When Sr incorporated on the Ca sublattice (SrCa) (8-fold site) in triclinic Ca₃RhZn₃ (space group P1̄) (1 out of 12) is calculated with HSE06, the energy of substitution is 0.20 eV.
We ran PBEsol on Ta incorporated on the vanadium sublattice (Ta_V) in rhombohedral Sr₃V₂O₈ (space group R3̄m) (1 out of 4) and found that its energy of substitution is -0.18 eV.
We ran PET-OMat-S (machine-learned potential) on Ag substituting for Pt in Sr5Pt2Sn (space group Fmmm) (1 in 8) and found that its energy of substitution is 1.29 eV.
When Sb incorporated on the Sn sublattice (SbSn) in stannite-type Cu₂HgSnTe₄ (1 out of 4) is calculated with PBEsol, the energy of substitution is 0.88 eV.
We ran r2SCAN on Zn substituting for Hg in HgCr2O4 (space group Fd-3m) (1 in 4) and found that its energy of substitution is -2.77 eV.
We ran WC on Ni incorporated on the Si sublattice (NiSi) (site 2 of 3) in orthorhombic SrSi₆ (space group Cmcm) (1 out of 36) (remark: doubtful: it includes the strain energy of another functional's geometry) and found that its energy of substitution is -1.01 eV.
We ran r2SCAN+D3(BJ) on Nb incorporated on the Hf sublattice (NbHf) in rhombohedral Hf₂PSe₂ (space group R3̄m) (1 out of 14) and found that its energy of substitution is 1.27 eV.
When Zr incorporated on the Sc sublattice (ZrSc) in orthorhombic ScPtGa (space group Pnma) (1 out of 8) is calculated with r2SCAN, the energy of substitution is 0.42 eV.
We ran PBEsol on Pb incorporated on the Al sublattice (PbAl) (site 1 of 2) in triclinic In₂GaAl₃Sb₆ (space group P1) (1 out of 9) (remark: doubtful) and found that its energy of substitution is 1.03 eV.
When Fe incorporated on the Si sublattice (FeSi) (site 2 of 4) in triclinic Sn₄Si₄C₅Ge₃ (space group P1) (1 out of 8) is calculated with r2SCAN, the energy of substitution is 0.90 eV.
When C incorporated on the N sublattice (CN) (site 2 of 4) in monoclinic Sc₅Al₃N₈ (space group P2/m) (1 out of 16) is calculated with SOGGA (remark: doubtful: it includes the strain energy of another functional's geometry), the energy of substitution is 4.28 eV.
We ran r2SCAN+SOC on C incorporated on the N sublattice (CN) (site 8 of 8) in triclinic Ta₂W₅MoN₈ (space group P1) (1 out of 16) (remark: doubtful: it includes the strain energy of another functional's geometry) and found that its energy of substitution is -0.17 eV.
When Pt incorporated on the Al sublattice (PtAl) in Ti₃AlC₂ MAX phase (1 out of 8) is calculated with PBEsol, the energy of substitution is -0.18 eV.
We ran PBEsol on Y incorporated on the La sublattice (YLa) (site 4 of 4) in rhombohedral Ba₃La₄O₉ (space group R3) (1 out of 8) and found that its energy of substitution is -0.89 eV.
We ran SevenNet-l3i5 (machine-learned potential) on Ir incorporated on the Ru sublattice (IrRu) in trigonal RuNiCu (space group P3m1) (1 out of 9) and found that its energy of substitution is 0.22 eV.
We ran PBEsol on Mo substituting for V in NiVO4 (space group Imma) (1 in 6) (remark: doubtful) and found that its energy of substitution is 0.74 eV.